Compound; Symmetry; Functional; Remark; Result
CoNb2Si2; Immm; r2SCAN meta-GGA; -; mean atomic volume 14.0 A^3/atom
GaInYZr; F-43m; SOGGA; without LO-TO splitting; highest optical phonon frequency at Γ 176 1/cm
Ba4CuO6Pd; C2/m; PET-OMat-S (machine-learned potential); -; "isotropic shear modulus μ (Hill approximation) 39.43 GPa; E_Hill 102.0 GPa; Poisson's ratio (Hill) 0.294; vL (polycrystal) 4.629 km/s; isotropic aggregate VS 2.501 km/s; Debye temperature ΘD from the average sound velocity 317.7 K"
Br3H3S3TiZr2; Cm; HSE06+D3(BJ); -; ΔEf -1.40 eV per atom